Calculated properties

Q: What does DFT-r2SCAN give for Ba4Sn3O10 (I4/mmm)?
A: The K_0 is 133 GPa.

Task: estimate the DFT-r2SCAN result for trigonal RaGaAtO6 (P312).
Answer: energy spacing of the two uppermost valence bands 0.00 eV

Q: What does DFT-r2SCAN give for monoclinic Pu(TeO3)2 (P2_1/c)?
A: The n-type DOS effective mass is 15 mₑ, the effective density of states for electrons at T = 300 K is 1.4e+21 per cm³, the separation between the lowest conduction band and the next one of the same spin is 0.00 eV, the opposite-spin CB edge relative to the overall CB minimum is 0.99 eV, the valence-band hole effective mass is 5.2 mₑ and the hole density-of-states effective mass is 7.2 mₑ.

Task: estimate the DFT-r2SCAN result for orthorhombic LiCe2GaS5 (Cmc2_1).
Answer: EFG tensor eigenvalue V_zz for Li 0.034 ×10²¹ V/m², (V_xx − V_yy)/V_zz at the Li site 0.09, size of the Li NMR quadrupolar coupling C_Q 0.033 MHz, highest-frequency Li NQR line 0.016 MHz, EFG tensor eigenvalue V_zz for Ga 0.77 ×10²¹ V/m² and (V_xx − V_yy)/V_zz at the Ga site 0.53